Computed values

gas-phase reaction P(tBu)Cl2 → PCl2 + tBu
functional: a collision-limit estimate on ωB97M-V//PBE0-D3(BJ)
remark: not checked against measurements
upper-bound log10 k(p→∞) at 200 °C, with k in s⁻¹: -9.9
upper-bound log10 k(p→∞) at 300 °C, with k in s⁻¹: -4.7
upper-bound log10 k(p→∞) at 400 °C, with k in s⁻¹: -1.0

Si dangling bond (backed by two Ge and one Si) with added O near the interface of HfO2/SiO2 on Si0.75Ge0.25(001) strained to Si, 0.6 Å into the Si0.75Ge0.25 from interface 4, the lower (001) face of Si0.75Ge0.25 against SiO2
functional: HISS
remark: one site in one model; the site was built around H, so may be tight; a lower structure may be missing; the passivant also bonds to other atoms; not checked against measurements
passivation reaction energy Er (products minus reactants) using O2 molecules as the reference, with the Fermi level halfway between the Si0.75Ge0.25 band edges: -5.05 eV
passivation reaction energy (negative if exothermic) from H2O, releasing H2 (Fermi level at mid-gap of Si0.75Ge0.25): -2.29 eV

VSi2 [P6222], point defect v_Si
functional: PBEsol + dilute-defect thermodynamics with r2SCAN vibrations
remark: the same calculation in r2SCAN missed its lab check on diffusion in compounds
log10 of the equilibrium defect concentration per lattice site at 400 °C in the stoichiometric crystal: -15.6
log10 ceq (per lattice site) at 400 °C, Si-rich by 0.2 at.%: -21.7
log10 ceq (per lattice site) at 400 °C, V-rich by 0.2 at.%: -11.5

uncoated TiN(100) substrate, ordered monolayer of the thiol C12H26S (R-SH → RS* + ½ H2, R = dodecyl), 4.48 molecules per nm², 2 per cell
functional: optB88-vdW on rev-vdW-DF2 geometries
remark: not checked against measurements
per-molecule reaction energy ΔEr (from the uncoated surface and gaseous reactant, ΔEr < 0 favorable): -2.63 eV

a-InGaZnO4 (cooling rate 270 K/ps), O atom (bonded to 2 In and 2 Ga at 1.90 to 2.30 Å), defect-free, quenched sample 5
functional: HSE06 on r2SCAN geometries
remark: such values missed their lab check; a learned potential made the glass
C_Q(¹⁷O): -1.24 MHz

HCOO adsorbed on (111)-oriented rhodium after prior adsorption of 1.9 C₅H₅ groups per nm², 1.57 nm² cell
functional: rev-vdW-DF2
net charge of the adsorbed species by Bader analysis: -0.59 e
ΔΦ (after minus before adsorption): -0.06 eV
highest unscaled harmonic adsorbate frequency ω_max: 2902 cm-1

single Al atom on free-standing monolayer 1H-MoSe2 with a V_MoSe6 vacancy complex (one Mo and its six Se neighbours missing), where it lands, in a periodic sheet of 74 atoms
functional: HSE06+rVV10 on r2SCAN+rVV10 geometries
energy of the highest occupied state referenced to the atom-side vacuum level: -5.72 eV
E_LUMO vs. vacuum level on the side with the atom: -5.03 eV

free-standing Hf0.5Zr0.5O2 slab (parent phase: non-polar orthorhombic Pbcn, orientation: (111), cation layers: 4), indexed on a 4.9 × 5.7 × 5.2 Å cell, Hf and Zr in alternate planes, bare
functional: r2SCAN+rVV10
remark: not checked against measurements; it may have no barrier to the lower form; only metastable; the k-mesh can miss a band edge
electron affinity from the bulk band edge for the surface with the higher vacuum level: 2.60 eV
Eea relative to the bulk conduction-band edge (face with the lower vacuum energy): 2.48 eV

V_O + N near the interface of a-Al2O3 on a-InGa3Zn2O8, 4.9 Å into the amorphous InGa3Zn2O8 from interface 1
functional: HISS
remark: one site in one model; the glass itself may hold the carrier; the same calculation in HSE06 missed its lab check
trap energy ET − EV for the 0/-1 transition, with respect to the a-InGa3Zn2O8 valence band: 3.15 eV

α-cristobalite SiO2 (101) with silanol number αOH = 4.9 nm⁻² (single silanols), Si atom (in C3H9NSi; bonded to N and C, and to O of the surface) of the adsorbed product of the step O-SiMe2(NMe2)* + H → O-SiMe(NMe2)* + CH4 (earlier: SiMe2(NMe2)2 binds at O-H and loses NMe2 as HNMe2), coverage 0.61 per nm²
functional: PBEsol ΔSCF on r2SCAN+rVV10 geometries
remark: not checked against measurements; the product may have lower forms
Si 2p3/2 BE shift vs. Si bonded to 2 N and 2 C in Me2Si(NMe2)2(g): 1.03 eV

(0001) face of beta-Si3N4 carrying 6.0 NH2 sites and 6.0 NH sites per nm², band of the antisymmetric N-H stretch of NH2 bonded to Si (2 modes per cell) at the reacting site after the step N-H* + Hf(NMe2)4 → N-Hf(NMe2)3* + HNMe2, 1.5 nm² cell
functional: r2SCAN+rVV10
remark: such values missed their lab check in r2SCAN+rVV10; the product may have lower forms
mean harmonic wavenumber weighted by IR intensity: 3589 cm-1
anharmonic frequency (Morse estimate): 3430 cm-1
harmonic wavenumber with deuterium substituted for hydrogen: 2645 cm-1

W(110) (clean surface), reaction Mo(NtBu)2(NMe2)2 → Mo(NtBu)(NMe2)2* + NtBu* (Mo(NtBu)2(NMe2)2 = bis(tert-butylimido)bis(dimethylamido)molybdenum) at a full inhibitor layer of acetic acid (bound by AcOH → C2H3O2* + ½ H2; 7.4 per nm²), less one molecule per cell,, 1.48 nm² cell, gas at 10 Pa
functional: transition-state theory on r2SCAN+rVV10
remark: not checked against measurements; a surface atom is drawn up, over an unknown barrier; from a constrained structure, not a true saddle; the final products' energy is unknown; the inhibitors move aside, over an unknown barrier; with estimated vibrations
base-10 logarithm of the per-site net rate in s⁻¹ at 150 °C, assuming no competing reactions: -103.1
base-10 logarithm of the per-site net rate in s⁻¹ at 250 °C, assuming no competing reactions: -84.7
base-10 logarithm of the per-site net rate in s⁻¹ at 350 °C, assuming no competing reactions: -72.1

the gas-phase reaction RhCp(chd) → RhCp + chd, chd: 1,3-cyclohexadiene
functional: a collision-limit estimate on PBE0-D3(BJ)
remark: not checked against measurements
upper-bound log10 k(p→∞) at 200 °C, with k in s⁻¹: -16.0
upper-bound log10 k(p→∞) at 300 °C, with k in s⁻¹: -9.7
upper-bound log10 k(p→∞) at 400 °C, with k in s⁻¹: -5.3

an isolated pair of neutral V and Lu atoms, lowest electronic state found, classical scattering by the repulsive part of the potential, by centre-of-mass energy
functional: scalar-relativistic CCSD(T)
remark: not checked against measurements; less sure, as one determinant describes the pair poorly
momentum-transport cross section for collisions at 100 eV: 3.92 Å²
momentum-transport cross section for collisions at 300 eV: 2.52 Å²
momentum-transport cross section for collisions at 1000 eV: 1.45 Å²
momentum-transport cross section for collisions at 3000 eV: 0.783 Å²

aqueous cleavage of the Si-N bond of Si(OH)3-NH2 (a cluster model of silicon nitride) by water (helped by NH4⁺), 3 further explicit waters, etchant at 1 mol/L, associative path
functional: r2SCAN-D4/SMD//B3LYP-D4
remark: this method missed its lab check
Gibbs free energy of association of the separated reactants into the reactant complex at 25 °C: 11.1 kJ mol⁻¹
ΔG_TS1 referenced to the separate reactants (Si–O bond making and H transfer, T = 25 °C): 21.1 kJ mol⁻¹
ΔG for forming the first intermediate, an adduct, from the separate reactants at 25 °C: 18.4 kJ mol⁻¹
relative Gibbs energy of TS2 (2 H transfers, 25 °C, separated reactants = 0): 8.7 kJ mol⁻¹
free energy of intermediate 2 (an adduct) with respect to the isolated reactants at 25 °C: -12.0 kJ mol⁻¹
G(TS3, Si-N breaking) − ΣG(isolated reactants) at 25 °C: 2.9 kJ mol⁻¹

elementary step SiHCH3* → CH3* + SiH* on CoSi(100) with mixed Co/Si termination
functional: RPBE//rev-vdW-DF2
remark: not checked against measurements
reaction energy for separately adsorbed reactants and products: 0.65 eV